{"formula": "CrThN2H", "sg": "P42/mnm", "xc": "r2SCAN+rVV10", "volume [Å³/atom]": 11}
{"formula": "hexagonal ZrCs2F6", "sg": "#186", "xc": "an optimally tuned hybrid (PBE-based)", "tuned share of exact exchange at short range [%]": 42.0, "spread of the Wannier function that it's tuned on [Å²]": 1.25}
{"formula": "Ba2AsI", "sg": "R-3m", "xc": "GGA-PBE", "energy of formation [eV/atom]": -1.5}
{"formula": "trigonal Cu3RuLi3", "sg": "#147", "xc": "r²SCAN", "energy of formation [eV/atom]": 0.2}
{"formula": "BaTiF6", "sg": "P42/mcm", "xc": "r²SCAN", "net moment [μB/atom]": 0.0}
{"formula": "orthorhombic Au3Cs3Sb2", "sg": "#67", "xc": "r²SCAN", "density [g/cm³]": 6.35, "energy above competing phases [meV/atom]": 28, "cohesive energy [eV/atom]": 2.73}
{"formula": "rhombohedral LaCaH5", "sg": "#160", "xc": "r²SCAN", "electronic permittivity by r2SCAN": 5.41}
{"formula": "tetragonal Al4Pt4Ce", "sg": "#129", "xc": "r²SCAN", "energy of formation [eV/atom]": -1.1}